Computed values

We ran SevenNet-l3i5 (machine-learned potential) on cubic AuCu2Co [F-43m, cubic] and found that its elastic constant C11 is 155.2 GPa, its elastic constant C12 is 182.3 GPa and its elastic constant C44 is 67.71 GPa.

We ran optB88-vdW on rhombohedral BiGaSeTe2 [R3m, rhombohedral] (remark: doubtful: the cell is unstable against strain in DFT) and found that its elastic constant C11 is 15.32 GPa, its elastic constant C12 is 71.94 GPa, its elastic constant C13 is 18.69 GPa, its elastic constant C33 is 27.86 GPa and its elastic constant C44 is -32.50 GPa.

We ran PET-OMat-S (machine-learned potential) on cubic WVF6Cl2 [Fm-3m, cubic] and found that its elastic constant C11 is 26.49 GPa, its elastic constant C12 is 64.32 GPa and its elastic constant C44 is -72.32 GPa.

We ran PBEsol on tetragonal CaZnO2 [P-4m2, tetragonal] (remark: doubtful: the cell is unstable against strain in DFT) and found that its elastic constant C11 is 166.8 GPa, its elastic constant C12 is 186.7 GPa, its elastic constant C13 is 76.70 GPa, its elastic constant C33 is 55.81 GPa and its elastic constant C44 is 20.27 GPa.

When tetragonal Ru4Co3Ni [P4/mmm, tetragonal] is calculated with MACE-MPA-0 (machine-learned potential), the elastic constant C11 is 200.3 GPa, the elastic constant C12 is 300.3 GPa, the elastic constant C13 is 248.9 GPa, the elastic constant C33 is 308.9 GPa and the elastic constant C44 is 168.8 GPa.

When IrPtAl2 [P4/mmm] is calculated with PBEsol (remark: doubtful: the cell is unstable against strain in DFT), the elastic constant C11 is 207.3 GPa, the elastic constant C12 is 280.4 GPa, the elastic constant C13 is 168.6 GPa, the elastic constant C33 is 370.4 GPa and the elastic constant C44 is 107.6 GPa.

When HfPdNi2Ge2 [P4mm] is calculated with SevenNet-l3i5 (machine-learned potential), the elastic constant C11 is 194.6 GPa, the elastic constant C12 is 132.3 GPa, the elastic constant C13 is 153.1 GPa, the elastic constant C33 is 244.9 GPa and the elastic constant C44 is -12.03 GPa.

We ran vdW-DF on cubic Ag2O [Pn-3m] and found that its elastic constant C11 is 55.10 GPa, its elastic constant C12 is 54.89 GPa and its elastic constant C44 is 0.20 GPa.

We ran SevenNet-0 (machine-learned potential) on rhombohedral InGaS3 [R3c, rhombohedral] and found that its elastic constant C11 is 64.70 GPa, its elastic constant C12 is 74.55 GPa, its elastic constant C13 is 0.14 GPa, its elastic constant C33 is 22.50 GPa and its elastic constant C44 is 0.06 GPa.

When NaCl-type tin monoselenide is calculated with PBEsol, the elastic constant C11 is 149.4 GPa and the elastic constant C12 is 10.26 GPa.

We ran PET-OMAD-S (machine-learned potential) on trigonal ScBN2 [P3m1, trigonal] and found that its elastic constant C11 is -787.8 GPa, its elastic constant C12 is 1089 GPa, its elastic constant C13 is 147.6 GPa, its elastic constant C33 is 366.6 GPa and its elastic constant C44 is -349.0 GPa.

We ran SevenNet-0 (machine-learned potential) on trigonal ordered K1.5Na0.5WO3 [P-3, trigonal] and found that its elastic constant C11 is 62.07 GPa, its elastic constant C12 is 30.34 GPa, its elastic constant C13 is 14.39 GPa, its elastic constant C33 is 28.21 GPa and its elastic constant C44 is -10.73 GPa.